Compound & Symmetry & Case & Functional & Result \\
\hline
anti-K2NiF4-type Ca4P2O & - & (110) in-plane biaxial strain of +1.5% & LDA & directional harmonic mean hole mass ⟨1/m_h*⟩⁻¹ 0.399 m_0; strain energy 3.897 meV atom⁻¹; average in-plane normal stress (+ tensile, − compressive) 2.082 GPa \\
monoclinic ordered Cd0.25Zn0.75Se & Pm & - & PBEsol & ρ_calc 5.467 g/cm3; mean nearest-neighbour distance 2.459 Å; a-axis length 6.660 Å; lattice constant b 4.044 Å; c-axis lattice parameter 7.042 Å; cell angle beta (conventional cell) 90.06 deg \\
KLaFeTaO6 & F-43m & - & vdW-DF-C09 & total magnetic moment per atom 0.47 Bohr magnetons per atom \\
trigonal MgCd3Zn2O6 & P3m1 & P3m1 configuration, 25% heteroatomic pairs & PBE & a-axis length 3.446 Å; c-axis lattice parameter 17.06 Å; ρ_calc 5.570 g/cm3; mean nearest-neighbour distance 2.061 Å \\